## Cd2B2O5 (P-1), Li on Cd's site, site 2i at 0.23 0.35 0.09
HSE06 results
remark: further charges may be stable
transition level above valence band (0/-1): 0.78 eV
transition level below conduction band (0/-1): 3.57 eV

## I2Sc (No. 186)
r²SCAN+rVV10 results
exfoliation energy: 14.8 meV/Å²
exfoliation energy: 69 meV/atom
layer states at Fermi level: 0.62 per eV per atom
layer work function: 3.32 eV
layer net moment: 0.62 μB per formula unit

## Ge4Se9 (No. 29), Br-on-Se substitution (BrSe), site 4a: 0.15 0.34 0.48
HSE06 results
remark: further charges may be stable
transition level above valence band (+1/-1): 1.38 eV
transition level below conduction band (+1/-1): 0.98 eV

## PScSr (No. 129)
r²SCAN+rVV10 results
magnetic moment: 0.0 μB per atom

## HgSe3Zn2 (No. 9), Tm-on-Hg substitution (TmHg)
r²SCAN+rVV10 with HSE06 band edges results
remark: 4f levels left out
transition level above valence band (+1/0): 1.43 eV
transition level below conduction band (+1/0): 0.01 eV

## (111) C15 Al2La surface, top layer a half-occupied layer of Al, then La
r2SCAN results
outer atoms move out from slab middle (Al): -0.18 Å

## (100) BiO4Sc surface (No. 65), top layer O, then BiScO2
r2SCAN results
tensile surface stress averaged over directions: -0.3 N/m

## (101) As2BaMn2 surface (No. 139), top layer As, then Mn
r2SCAN results
outer atoms move out from slab middle (As): -0.07 Å

## Cu2Cd0.917Zn0.083GeSe4 (I-42m), random alloy
r2SCAN results
formation energy: -0.4 eV per atom

## (010) As2CaFeO10Zn surface (No. 2), top layer Ca (out of CaFe), then O, from the bulk band edges
r²SCAN+U results
electron affinity: 4.8 eV

## MgxZn1−xSe (x = 0.244) (No. 216), disordered solid solution
r²SCAN+rVV10 results
mean nearest neighbour distances (Mg–Se): 2.54 Å
mean nearest neighbour distances (Zn–Se): 2.45 Å

## B3Ca4LaO10 (No. 8), vacancy on the O sublattice (VO), at (0.17, 0, 0.08) on Wyckoff site 2a, growth optimized to form this defect
r²SCAN with HSE06 band edges results
formation energy with Fermi level in mid gap: 1.07 eV